| compound | space group | theory | maximum atomic magnetic moment μ_max [Bohr magnetons] | μ_0M [T] | energy of the lowest non-ferromagnetic order relative to the ferromagnetic state [meV per magnetic atom] |
|---|---|---|---|---|---|
| Al2TcCl6 | Fm-3m | r²SCAN | 2.00 | 0.00 | -15 |